Simulation summary

Calculations on Ca2AgO6I (Fm-3m) with DFT (PBEsol) yield a calculated energy gap of 0.00 eV.